[r2SCAN+rVV10] a 5-layer stack of WS2 in AbA BcB CaC BcB CaC stacking, sites lettered from the bottom, anions in capitals (remark: not checked against measurements): avg. ESP at layer 2 atoms minus avg. ESP at layer 1 atoms (bottom-up numbering) = -46.5 mV, areal density of electrons transferred upward from layer 1 to layer 2 = 1.64 ×10¹² cm⁻², avg. ESP at layer 3 atoms minus avg. ESP at layer 2 atoms (bottom-up numbering) = -54.3 mV, areal density of electrons transferred upward from layer 2 to layer 3 = 1.71 ×10¹² cm⁻², avg. ESP at layer 4 atoms minus avg. ESP at layer 3 atoms (bottom-up numbering) = 54.0 mV, areal density of electrons transferred upward from layer 3 to layer 4 = -1.73 ×10¹² cm⁻²
[r2SCAN+rVV10] 5-layer stack of BN in Ab Ca Ab Bc Ca stacking, stacking written from the bottom layer up, anion sites capitalized (remark: not checked against measurements): avg. ESP at layer 2 atoms minus avg. ESP at layer 1 atoms (bottom-up numbering) = -90.3 mV, areal density of electrons transferred upward from layer 1 to layer 2 = 2.99 ×10¹² cm⁻², avg. ESP at layer 3 atoms minus avg. ESP at layer 2 atoms (bottom-up numbering) = 122.5 mV, areal density of electrons transferred upward from layer 2 to layer 3 = -3.26 ×10¹² cm⁻², avg. ESP at layer 4 atoms minus avg. ESP at layer 3 atoms (bottom-up numbering) = 122.6 mV, areal density of electrons transferred upward from layer 3 to layer 4 = -3.20 ×10¹² cm⁻²
[optB86b-vdW] 5-layer stack of WSe2 in AbA BaB CbC BaB AbA stacking, stacking written from the bottom layer up, anion sites capitalized (remark: not checked against measurements): avg. ESP at layer 2 atoms minus avg. ESP at layer 1 atoms (bottom-up numbering) = 9.8 mV, avg. ESP at layer 3 atoms minus avg. ESP at layer 2 atoms (bottom-up numbering) = 48.7 mV, avg. ESP at layer 4 atoms minus avg. ESP at layer 3 atoms (bottom-up numbering) = -48.7 mV, avg. ESP at layer 5 atoms minus avg. ESP at layer 4 atoms (bottom-up numbering) = -9.8 mV
[LDA] a 4-layer stack of H-MoTe2 in AbA CaC AcA CbC stacking, sites lettered from the bottom, anions in capitals (remark: not checked against measurements): avg. ESP at layer 2 atoms minus avg. ESP at layer 1 atoms (bottom-up numbering) = 77.3 mV, avg. ESP at layer 3 atoms minus avg. ESP at layer 2 atoms (bottom-up numbering) = 0.0 mV, avg. ESP at layer 4 atoms minus avg. ESP at layer 3 atoms (bottom-up numbering) = -77.3 mV
[HSE06 on r2SCAN+rVV10 geometries] AbA BcB CaC van der Waals homostructure of 3 MoS2 layers, stacking written from the bottom layer up, anion sites capitalized (remark: not checked against measurements): avg. ESP at layer 2 atoms minus avg. ESP at layer 1 atoms (bottom-up numbering) = -43.5 mV, avg. ESP at layer 3 atoms minus avg. ESP at layer 2 atoms (bottom-up numbering) = -56.4 mV
[rev-vdW-DF2] 3-layer stack of InSe in AbbA BccB AbbA stacking, stacking written from the bottom layer up, anion sites capitalized (remark: not checked against measurements): avg. ESP at layer 2 atoms minus avg. ESP at layer 1 atoms (bottom-up numbering) = 7.6 mV, avg. ESP at layer 3 atoms minus avg. ESP at layer 2 atoms (bottom-up numbering) = -7.6 mV
[optB86b-vdW] 7-layer-thick MoSe2 film stacked AbA-BcB-CaC-AbA-BcB-CaC-AbA, stacking written from the bottom layer up, anion sites capitalized (remark: not checked against measurements): avg. ESP at layer 2 atoms minus avg. ESP at layer 1 atoms (bottom-up numbering) = -42.3 mV, avg. ESP at layer 3 atoms minus avg. ESP at layer 2 atoms (bottom-up numbering) = -52.7 mV, avg. ESP at layer 4 atoms minus avg. ESP at layer 3 atoms (bottom-up numbering) = -52.7 mV, avg. ESP at layer 5 atoms minus avg. ESP at layer 4 atoms (bottom-up numbering) = -52.7 mV, avg. ESP at layer 6 atoms minus avg. ESP at layer 5 atoms (bottom-up numbering) = -52.8 mV, avg. ESP at layer 7 atoms minus avg. ESP at layer 6 atoms (bottom-up numbering) = -60.6 mV